DFT-PBEsol predicts that Ba3Zn11 (Immm) has a mean atomic volume of 21 A^3/atom.

hybrid DFT (HSE06) gives a (11-20)-oriented film of F₆RbRu (approximately 8 Å thick, with Br on the outermost F sites) an ionisation energy of 7.8 eV.

r²SCAN+SOC gives a neutral Ti antisite on the In site in BiInTi₆ (Pm-3) (periodic cell with 32 atoms) a N(E) within ~0.4 eV of EF of 1.306 states/eV per atom.

DFT (LDA) gives a substitutional Ag impurity at the Zn site in CNi₆Zn₂ (Fm-3m) (1 out of 8) (remark: doubtful) a N(E) within ~0.4 eV of EF of 0.635 states/eV per atom.

BLYP gives the (10-10) surface of Y3NiZn2Al3 (P-62m) (18.0 Å film) a work function Φ of 2.1 eV.

DFT-PBEsol gives a neutral Ru antisite on the Pt site in AgAlPtRu (F-43m) (periodic cell with 32 atoms) a N(E) within ~0.4 eV of EF of 0.926 states/eV per atom.

HISS predicts that a (101)-oriented film of AuTa (roughly 12 Å in thickness, a {111} face of the cubic parent, outermost tantalum substituted with niobium) has a computed VBM–CBM gap of 0.0 eV.

PET-OMat-S (machine-learned potential) gives In₂PSb (Cm) a softest optical mode frequency at q = 0 (negative if unstable) of 35.50 cm^-1.

PET-OMat-S (machine-learned potential) gives Gd substituting for La (site 2 of 2) in La3Y12Sc (P4/mmm) (1 in 6) an energy of substitution of 0.0 eV.

MS-B86bl gives the (10-10) surface of CaMgPt2Al2 (P-3m1) (7.6 Å film) a work function Φ of 4.2 eV.

r²SCAN+rVV10 gives a substitutional F impurity at the O site (next to 1 Ge and 2 Ti) in GeO₄Ti (Pmmm) (1 out of 24) a net magnetic moment of the simulation cell (spin only) of 1 Bohr magnetons and a maximum spin magnetic moment on a single atom of 0.391 Bohr magnetons.

r²SCAN+rVV10 gives the (010) facet of BiIn₂IrO₈ (Cmmm) (6.9 Å thick layer) (remark: not the ground state) a net magnetization of 0.2 Bohr magnetons per atom.

DFT-PBEsol gives GdVO3 (Pnma) (remark: not the ground state) a net magnetization of 1.8 Bohr magnetons per atom.

DFT (r2SCAN) predicts that the (110) facet of MgZr (P4/nmm) (10.8 Å thick layer) has a N(E) within ~0.2 eV of EF of 1.041 states/eV per atom.

r²SCAN+SOC predicts that a neutral In vacancy (site 1 of 4) in CaLa2In9 (P4/mmm) (24-atom cell, from the pure elements) (remark: doubtful: it includes the strain energy of another functional's geometry) has a ΔEf of 0.9 eV.

r²SCAN+rVV10 gives the (100) facet of AgCu₂Ni (I4/mmm) (7.5 Å thick layer) a computed VBM–CBM gap of 0.0 eV.